Simulation summary

α-cristobalite SiO2(101) with 4.9 single silanols per nm², band of the Si-O stretch of OH bonded to Si (mixed with the motion of the slab's own bonds; bend of OH bonded to Si; 5 modes per cell) at the reacting site before the step O-Ru(C5H5)* + HCOOH → O-Ru(O2CH)* + CpH (earlier: RuCp2 binds at O-H and loses Cp as CpH), 1.6 nm² cell; PBEsol; mean length of the stretching bonds: 1.640 Å